Computed values

## diamond cubic Si [Fd-3m], N-O pair (N_i–O_i), charge 0, spin 1/2, about Cs symmetry, nucleus: Si with 1 N at 1.72 Å and 2 Si at 2.29 Å, with the most spin
HSE06 results
remark: this charge is never the stable one
net spin on the atom (in its Voronoi cell): 0.431 electrons
net s spin on the atom (in its PAW sphere): 0.023 electrons
net p spin on the atom (in its PAW sphere): 0.149 electrons
net d spin on the atom (in its PAW sphere): 0.003 electrons